Relaxed structures from a DFT study of Os on Ge's site in Ge (Fd-3m)

They can include metastable forms and reference structures, such as a clean host or a free molecule. Learned potentials proposed many of the starting structures, and made any amorphous part.

A periodic cell (Ge255Os), relaxed in HSEsol:
256
Lattice="-11.2702 11.2702 11.2702 11.2702 -11.2702 11.2702 11.2702 11.2702 -11.2702" pbc="T T T"
Ge 8.453 8.454 -8.453
Ge 7.043 7.045 -7.044
Ge 12.678 7.043 -7.043
Ge 9.859 9.866 -7.048
Ge 7.047 12.678 -7.048
Ge 8.452 5.636 -5.636
Ge 14.087 5.635 -5.633
Ge 5.634 8.453 -5.635
Ge 11.271 8.456 -5.638
Ge 8.453 11.271 -5.636
Ge 5.637 14.09 -5.638
Ge 7.043 4.227 -4.226
Ge 12.678 4.226 -4.225
Ge 4.225 7.044 -4.226
Ge 9.86 7.046 -4.228
Ge 7.043 9.862 -4.227
Ge 4.227 12.678 -4.228
Ge 2.808 2.823 -2.809
Ge 8.451 2.817 -2.817
Ge 14.087 2.818 -2.817
Ge 5.635 5.636 -2.818
Ge 11.27 5.636 -2.818
Ge 2.818 8.454 -2.818
Ge 8.452 8.454 -2.818
Ge 5.635 11.271 -2.818
Ge 2.818 14.088 -2.818
Ge 7.041 1.41 -1.407
Ge 12.679 1.408 -1.409
Ge 1.363 1.454 -1.364
Ge 4.225 4.229 -1.411
Ge 9.859 4.227 -1.409
Ge 15.497 4.225 -1.407
Ge 1.41 7.044 -1.411
Ge 7.043 7.044 -1.409
Ge 12.678 7.043 -1.408
Ge 4.225 9.862 -1.409
Ge 9.861 9.862 -1.408
Ge 1.408 12.678 -1.409
Ge 7.043 12.679 -1.408
Ge 4.225 15.496 -1.408
Ge 1.406 18.316 -1.407
Ge 2.808 0.008 0.006
Ge 8.451 0 0
Ge 14.087 0 0.001
Ge 19.73 0.008 -0.005
Os -0.001 2.818 0
Ge 5.63 2.818 0
Ge 11.269 2.817 0.001
Ge 16.908 2.818 0
Ge 2.808 5.627 -0.005
Ge 8.451 5.635 0.001
Ge 14.087 5.635 0
Ge -0.001 8.449 0
Ge 5.63 8.449 -0.002
Ge 11.269 8.453 0.001
Ge 2.816 11.269 0.001
Ge 8.45 11.269 0
Ge -0.001 14.088 0
Ge 5.634 14.088 0.001
Ge 2.816 16.906 0
Ge -0.001 19.727 0
Ge 1.41 -1.408 1.412
Ge 7.043 -1.409 1.41
Ge 12.678 -1.408 1.409
Ge 18.318 -1.404 1.41
Ge 4.225 1.407 1.412
Ge 9.859 1.408 1.41
Ge 15.497 1.41 1.408
Ge -1.365 1.454 1.364
Ge 1.363 4.182 1.364
Ge 7.041 4.225 1.408
Ge 12.679 4.227 1.41
Ge -1.412 7.044 1.412
Ge 4.22 7.039 1.41
Ge 9.86 7.043 1.409
Ge 1.406 9.86 1.408
Ge 7.04 9.859 1.41
Ge -1.411 12.678 1.41
Ge 4.225 12.679 1.409
Ge 9.859 12.678 1.41
Ge 1.408 15.497 1.41
Ge -1.408 18.316 1.408
Ge 2.817 -2.819 2.819
Ge 8.452 -2.819 2.819
Ge 14.087 -2.816 2.817
Ge 0.004 0.008 2.81
Ge 5.635 -0.001 2.819
Ge 11.27 -0.001 2.819
Ge 16.905 0.001 2.817
Ge -2.81 2.823 2.81
Ge 2.808 2.812 2.81
Ge 8.451 2.818 2.818
Ge 14.087 2.817 2.818
Ge -0.007 5.627 2.81
Ge 5.633 5.634 2.817
Ge 11.268 5.636 2.819
Ge -2.82 8.454 2.819
Ge 2.815 8.451 2.817
Ge 8.451 8.451 2.817
Ge -0.001 11.269 2.818
Ge 5.632 11.27 2.818
Ge -2.82 14.088 2.819
Ge 2.818 14.087 2.819
Ge -0.001 16.906 2.818
Ge 7.043 -4.227 4.228
Ge 12.678 -4.226 4.226
Ge 4.225 -1.409 4.227
Ge 9.86 -1.411 4.229
Ge 15.496 -1.408 4.227
Ge 1.41 1.407 4.227
Ge 7.043 1.408 4.227
Ge 12.678 1.409 4.226
Ge -1.412 4.229 4.227
Ge 4.22 4.227 4.222
Ge 9.86 4.226 4.226
Ge 15.495 4.227 4.227
Ge -4.228 7.044 4.227
Ge 1.409 7.039 4.222
Ge 7.042 7.044 4.227
Ge 12.678 7.046 4.229
Ge -1.411 9.862 4.227
Ge 4.225 9.861 4.227
Ge 9.86 9.861 4.227
Ge -4.23 12.678 4.229
Ge 1.407 12.679 4.226
Ge 7.042 12.678 4.226
Ge -1.41 15.496 4.226
Ge 4.227 15.497 4.229
Ge 8.453 -5.636 5.637
Ge 14.088 -5.634 5.634
Ge 5.634 -2.818 5.636
Ge 11.271 -2.821 5.639
Ge 2.817 -0.001 5.637
Ge 8.452 -0.001 5.637
Ge 14.087 0.001 5.634
Ge -0.001 2.818 5.631
Ge 5.631 2.815 5.632
Ge 11.269 2.818 5.636
Ge -2.82 5.636 5.637
Ge 2.815 5.634 5.634
Ge 8.451 5.635 5.634
Ge 14.086 5.636 5.637
Ge -0.003 8.449 5.632
Ge -5.637 8.453 5.636
Ge 5.634 8.452 5.635
Ge 11.267 8.456 5.639
Ge -2.819 11.271 5.637
Ge 2.816 11.27 5.634
Ge 8.45 11.269 5.634
Ge -5.64 14.09 5.639
Ge -0.001 14.088 5.636
Ge 5.637 14.086 5.639
Ge 7.047 -7.043 7.049
Ge 12.68 -7.041 7.044
Ge 4.226 -4.227 7.045
Ge 9.859 -4.231 7.049
Ge 1.408 -1.409 7.045
Ge 7.043 -1.41 7.045
Ge 12.678 -1.408 7.044
Ge -1.408 1.41 7.043
Ge 4.225 1.408 7.045
Ge 9.861 1.409 7.045
Ge -4.228 4.227 7.045
Ge 1.406 4.225 7.043
Ge 7.04 4.227 7.042
Ge 12.677 4.226 7.045
Ge -7.045 7.045 7.045
Ge -1.41 7.044 7.045
Ge 4.225 7.044 7.043
Ge 9.86 7.043 7.044
Ge -4.228 9.862 7.045
Ge 1.408 9.859 7.042
Ge 7.043 9.861 7.044
Ge -7.05 12.678 7.049
Ge -1.41 12.679 7.045
Ge 4.225 12.678 7.044
Ge 9.858 12.677 7.044
Ge 8.46 -8.458 8.461
Ge 5.635 -5.636 8.454
Ge 11.274 -5.643 8.461
Ge 2.817 -2.819 8.454
Ge 8.453 -2.819 8.454
Ge -0.002 0 8.452
Ge 5.635 -0.001 8.454
Ge 11.269 -0.001 8.453
Ge -2.818 2.817 8.452
Ge 2.816 2.818 8.452
Ge 8.45 2.817 8.452
Ge -5.638 5.635 8.454
Ge -0.001 5.635 8.452
Ge 5.633 5.634 8.453
Ge 11.269 5.636 8.453
Ge -8.455 8.454 8.454
Ge -2.819 8.454 8.454
Ge 2.816 8.451 8.453
Ge 8.45 8.451 8.452
Ge -5.638 11.271 8.454
Ge -0.002 11.269 8.452
Ge 5.633 11.269 8.452
Ge 9.905 -7.088 9.906
Ge 7.047 -4.231 9.861
Ge 4.227 -1.411 9.861
Ge 9.862 -1.41 9.863
Ge 1.408 1.408 9.861
Ge 7.043 1.409 9.862
Ge -1.411 4.227 9.861
Ge 4.225 4.226 9.862
Ge 9.859 4.227 9.861
Ge -4.23 7.046 9.861
Ge 1.407 7.043 9.862
Ge 7.042 7.043 9.861
Ge -7.05 9.866 9.861
Ge -1.41 9.862 9.862
Ge 4.225 9.861 9.861
Ge 9.858 9.862 9.86
Ge 7.043 12.677 9.86
Ge 8.46 -5.643 11.276
Ge 5.637 -2.821 11.273
Ge 2.818 -0.001 11.271
Ge 8.452 -0.001 11.27
Ge -0.001 2.817 11.271
Ge 5.634 2.817 11.271
Ge -2.82 5.636 11.271
Ge 2.818 5.636 11.27
Ge 8.452 5.636 11.271
Ge -5.64 8.456 11.273
Ge -0.001 8.453 11.271
Ge 5.637 8.456 11.268
Ge 7.043 -7.041 12.682
Ge 4.225 -4.226 12.68
Ge 1.407 -1.408 12.68
Ge 7.042 -1.408 12.68
Ge 4.225 1.409 12.679
Ge -4.227 4.226 12.68
Ge 1.408 4.227 12.68
Ge 7.043 4.226 12.679
Ge -7.045 7.043 12.68
Ge -1.409 7.043 12.679
Ge 4.227 7.046 12.68
Ge 5.633 -5.634 14.089
Ge 2.816 -2.816 14.089
Ge -0.001 0 14.089
Ge 5.632 0.001 14.089
Ge -2.818 2.818 14.089
Ge 2.816 2.817 14.089
Ge -5.635 5.634 14.089
Ge -0.001 5.635 14.089
Ge 5.635 5.636 14.088
Ge 4.225 -1.409 15.498
Ge 1.406 1.41 15.499
Ge -1.409 4.225 15.499
Ge 4.225 4.227 15.497
Ge 2.815 0.001 16.907
Ge -0.001 2.818 16.91
Ge 1.408 -1.404 18.319
Ge -0.007 0.008 19.731

A periodic cell (Ge255Os, charge -1, net moment 1 μB), relaxed in HSEsol:
256
Lattice="-11.2702 11.2702 11.2702 11.2702 -11.2702 11.2702 11.2702 11.2702 -11.2702" pbc="T T T"
Ge 8.451 8.458 -8.451
Ge 8.398 14.085 -8.399
Ge 7.044 7.047 -7.044
Ge 12.68 7.054 -7.047
Ge 9.861 9.868 -7.045
Ge 7.003 12.674 -7.003
Ge 8.455 5.637 -5.637
Ge 14.087 5.64 -5.637
Ge 5.633 8.452 -5.633
Ge 11.269 8.457 -5.636
Ge 8.446 11.268 -5.63
Ge 5.607 14.089 -5.608
Ge 7.047 4.228 -4.23
Ge 12.68 4.228 -4.228
Ge 4.225 7.042 -4.225
Ge 9.862 7.046 -4.226
Ge 7.041 9.859 -4.221
Ge 4.207 12.678 -4.207
Ge 7.039 15.498 -4.223
Ge 8.452 2.817 -2.819
Ge 14.089 2.819 -2.819
Ge 5.637 5.634 -2.817
Ge 11.27 5.635 -2.818
Ge 2.813 8.446 -2.814
Ge 8.452 8.452 -2.814
Ge 5.63 11.269 -2.813
Ge 2.804 14.09 -2.805
Ge 8.451 14.087 -2.818
Ge 7.041 1.41 -1.409
Ge 12.68 1.409 -1.41
Ge 18.32 1.406 -1.408
Ge 1.435 1.503 -1.435
Ge 4.222 4.228 -1.417
Ge 9.86 4.227 -1.409
Ge 15.501 4.223 -1.407
Ge 1.412 7.026 -1.412
Ge 7.043 7.043 -1.408
Ge 12.679 7.043 -1.408
Ge 4.224 9.856 -1.407
Ge 9.862 9.863 -1.408
Ge 1.402 12.675 -1.403
Ge 7.041 12.68 -1.408
Ge 4.222 15.5 -1.405
Ge 1.406 18.324 -1.406
Ge 2.806 0.027 -0.022
Ge 8.451 0.001 0
Ge 14.089 0.001 0
Ge 19.733 0.027 0.022
Os -0.001 2.705 0
Ge 5.626 2.817 -0.002
Ge 11.27 2.818 0
Ge 16.913 2.817 0.003
Ge 2.792 5.602 0.007
Ge 8.45 5.633 0.002
Ge 14.089 5.633 -0.002
Ge -0.001 8.433 0
Ge 5.629 8.446 0.003
Ge 11.27 8.453 0
Ge 2.814 11.265 0.003
Ge 8.45 11.27 0.001
Ge -0.001 14.089 0
Ge 5.632 14.088 0.002
Ge 2.815 16.913 0.001
Ge -0.001 19.741 0
Ge 1.315 4.134 1.316
Ge 1.402 -1.377 1.403
Ge 7.043 -1.408 1.411
Ge 12.678 -1.407 1.408
Ge 18.315 -1.402 1.409
Ge 4.22 1.406 1.409
Ge 9.859 1.409 1.41
Ge 15.499 1.41 1.409
Ge -1.436 1.503 1.436
Ge 7.038 4.223 1.407
Ge 12.68 4.227 1.409
Ge -1.413 7.026 1.412
Ge 4.214 7.029 1.401
Ge 9.86 7.043 1.409
Ge 1.406 9.85 1.406
Ge 7.04 9.859 1.409
Ge -1.403 12.675 1.403
Ge 4.224 12.677 1.409
Ge 1.409 15.5 1.41
Ge -1.407 18.324 1.406
Ge 2.808 -2.798 2.809
Ge 8.452 -2.818 2.819
Ge 14.084 -2.818 2.818
Ge -0.022 0.027 2.807
Ge 5.633 0.003 2.815
Ge 11.269 0 2.819
Ge 16.899 -0.002 2.824
Ge 2.79 2.82 2.791
Ge 8.45 2.819 2.819
Ge 14.087 2.817 2.819
Ge 0.006 5.602 2.793
Ge 5.629 5.633 2.816
Ge 11.269 5.635 2.818
Ge 16.902 5.634 2.817
Ge -2.815 8.446 2.814
Ge 2.816 8.442 2.816
Ge 8.451 8.452 2.818
Ge 0.002 11.265 2.815
Ge 5.633 11.268 2.818
Ge -2.805 14.09 2.805
Ge 2.819 14.088 2.82
Ge 0 16.913 2.816
Ge 7.045 -4.228 4.23
Ge 12.677 -4.227 4.226
Ge 4.225 -1.405 4.226
Ge 9.861 -1.412 4.229
Ge 15.491 -1.411 4.228
Ge 1.408 1.406 4.22
Ge 7.042 1.407 4.228
Ge 12.677 1.409 4.228
Ge -1.418 4.228 4.223
Ge 4.211 4.221 4.212
Ge 9.86 4.228 4.229
Ge 15.492 4.228 4.23
Ge -4.226 7.042 4.226
Ge 1.4 7.029 4.215
Ge 7.04 7.042 4.225
Ge 12.677 7.046 4.227
Ge -1.408 9.856 4.224
Ge 4.223 9.855 4.224
Ge 9.859 9.862 4.227
Ge -4.208 12.678 4.207
Ge 1.408 12.677 4.224
Ge 7.042 12.677 4.228
Ge -1.406 15.5 4.223
Ge 4.23 15.498 4.23
Ge 8.454 -5.637 5.641
Ge 5.633 -2.817 5.634
Ge 11.267 -2.825 5.641
Ge 2.815 0.003 5.634
Ge 8.451 -0.002 5.637
Ge 14.083 -0.002 5.639
Ge -0.003 2.817 5.627
Ge 5.627 2.819 5.628
Ge 11.268 2.818 5.638
Ge -2.818 5.634 5.638
Ge 2.815 5.633 5.63
Ge 8.452 5.64 5.638
Ge 14.084 5.637 5.637
Ge 0.002 8.446 5.63
Ge -5.634 8.452 5.633
Ge 5.636 8.453 5.637
Ge 11.271 8.457 5.636
Ge -2.814 11.269 5.631
Ge 2.818 11.268 5.633
Ge 8.454 11.273 5.637
Ge -5.608 14.089 5.608
Ge 0.001 14.088 5.633
Ge 5.642 14.089 5.643
Ge 12.687 -7.042 7.047
Ge 4.229 -4.228 7.045
Ge 1.41 -1.408 7.044
Ge 7.046 -1.415 7.047
Ge 12.677 -1.414 7.046
Ge -1.41 1.41 7.041
Ge 4.227 1.407 7.043
Ge 9.861 1.407 7.046
Ge 1.407 4.223 7.039
Ge 7.039 4.227 7.04
Ge 12.675 4.23 7.048
Ge -7.045 7.047 7.045
Ge -1.408 7.043 7.044
Ge 4.224 7.042 7.041
Ge 9.859 7.054 7.048
Ge -4.222 9.859 7.042
Ge 1.408 9.859 7.041
Ge 7.044 9.865 7.045
Ge -7.004 12.674 7.004
Ge -1.408 12.68 7.042
Ge 4.227 12.677 7.043
Ge 7.058 -7.05 7.059
Ge 9.869 -4.241 7.055
Ge 9.861 12.676 7.05
Ge -5.63 11.268 8.446
Ge -8.399 14.084 8.399
Ge 8.479 -8.451 8.479
Ge 11.263 -5.668 8.477
Ge 5.64 -5.637 8.455
Ge 2.818 -2.818 8.453
Ge 8.453 -2.828 8.454
Ge -0.001 0.001 8.451
Ge 5.637 -0.002 8.452
Ge 11.267 -0.005 8.456
Ge 2.819 2.819 8.451
Ge 8.45 2.818 8.451
Ge -5.637 5.637 8.456
Ge 0.001 5.633 8.451
Ge 5.637 5.64 8.453
Ge 11.269 5.643 8.455
Ge -8.452 8.458 8.452
Ge -2.815 8.452 8.453
Ge 2.817 8.452 8.451
Ge 8.461 8.472 8.461
Ge 0 11.27 8.451
Ge 5.636 11.273 8.455
Ge 7.055 -4.241 9.869
Ge 4.229 -1.412 9.862
Ge 9.863 -1.42 9.864
Ge 1.41 1.409 9.86
Ge 7.046 1.407 9.862
Ge -1.41 4.227 9.86
Ge 4.228 4.228 9.86
Ge 9.86 4.23 9.861
Ge -4.227 7.046 9.863
Ge 1.408 7.043 9.861
Ge 7.047 7.054 9.86
Ge -7.046 9.869 9.862
Ge -1.409 9.863 9.862
Ge 4.226 9.862 9.86
Ge 9.867 9.893 9.868
Ge 9.954 -7.136 9.954
Ge 8.477 -5.668 11.263
Ge 5.64 -2.825 11.268
Ge 2.819 0 11.27
Ge 8.455 -0.005 11.268
Ge -0.001 2.818 11.27
Ge 5.637 2.818 11.269
Ge -2.819 5.635 11.271
Ge 2.818 5.635 11.27
Ge 8.454 5.643 11.269
Ge -5.636 8.457 11.269
Ge -0.001 8.453 11.27
Ge 5.635 8.457 11.271
Ge 7.047 -7.042 12.687
Ge 4.226 -4.227 12.678
Ge 1.407 -1.407 12.679
Ge 7.046 -1.414 12.678
Ge -1.411 1.409 12.681
Ge 4.228 1.409 12.678
Ge -4.229 4.228 12.68
Ge 1.409 4.227 12.68
Ge 7.047 4.23 12.675
Ge -1.409 7.043 12.68
Ge 4.226 7.046 12.678
Ge -7.048 7.054 12.681
Ge 2.817 -2.818 14.084
Ge 0 0.001 14.089
Ge 5.639 -0.002 14.083
Ge -2.82 2.819 14.09
Ge 2.818 2.817 14.088
Ge -5.638 5.64 14.088
Ge -0.003 5.633 14.09
Ge 5.636 5.637 14.085
Ge 4.228 -1.411 15.492
Ge 1.409 1.41 15.499
Ge -1.408 4.223 15.502
Ge 4.23 4.228 15.493
Ge 2.823 -0.002 16.9
Ge 0.002 2.817 16.913
Ge 2.817 5.634 16.903
Ge 1.408 -1.402 18.316
Ge 0.021 0.027 19.733
